MgF2 (Pa-3); LDA; energy relative to the rutile structure: 41.62 meV/atom
MgH2 (Pnma); r²SCAN; energy relative to the rutile structure: 95.12 meV/atom
fluorite-type ruthenia; LAK (remark: doubtful: it includes the strain energy of another functional's geometry); energy relative to the rutile structure: 140.8 meV/atom
titanium(IV) oxide (TiO2) (P3121, trigonal); PET-OMAD-S (machine-learned potential); energy relative to the rutile structure: 99.75 meV/atom
SnO2 (P6222); PBEsol (remark: doubtful: it includes the strain energy of another functional's geometry); energy relative to the rutile structure: 476.1 meV/atom
niobium(IV) oxide (NbO2) (Fm-3m, cubic); r²SCAN (remark: doubtful: it includes the strain energy of another functional's geometry); energy relative to the rutile structure: 195.9 meV/atom
fluorite-type chromium(IV) oxide; PW91 (remark: doubtful: it includes the strain energy of another functional's geometry); energy relative to the rutile structure: 263.4 meV/atom
ZnF2 (Fm-3m); PBE; energy relative to the rutile structure: 140.6 meV/atom
rutile germanium(IV) oxide (P42/mnm, tetragonal), started as Pnnm; r²SCAN+D3(BJ); energy relative to the rutile structure: 0.000 meV/atom
hafnium(IV) oxide (HfO2) (P3221, trigonal); SevenNet-l3i5+D3(BJ) (machine-learned potential) (remark: doubtful); energy relative to the rutile structure: 367.2 meV/atom
PdO2 (Fm-3m); LDA (remark: doubtful: it includes the strain energy of another functional's geometry); energy relative to the rutile structure: 242.7 meV/atom
molybdenum(IV) oxide (MoO2) (Fm-3m, cubic); PBEsol (remark: doubtful: it includes the strain energy of another functional's geometry); energy relative to the rutile structure: 60.88 meV/atom